DFT results

Formula  Method  z(Mo) − z(top atoms of clean surface) [Å]  Mo offset from the lattice site [Å]  Distance between Mo and the closest N atom [Å]  Distance between Mo and the closest Ta atom [Å]  Bader charge on Mo [e]  Maximum atomic displacement d_max in the host [Å]
molybdenum replacing one tantalum atom 0.6 Å below the nitrogen-terminated (10-11) face of ε-phase TaN  rev-vdW-DF2  -0.63  0.08  1.96  2.80  1.06  0.06